Q: What does PET-OMat-S (machine-learned potential) give for a neutral Mn-on-Se antisite defect in MnSe (R3̄m) (selenium-rich, 28 atoms/cell)?
A: The formation enthalpy is 4.24 eV.

Q: What does PBEsol give for the (001) facet of Ta₂NbSi₆ (C222) (d_slab = 6.6 Å)?
A: The average nearest-neighbor distance is 2.592 angstrom, the height difference between the highest and lowest nuclei in the film is 4.510 angstrom and the minimum atomic pair distance r_min is 2.544 angstrom.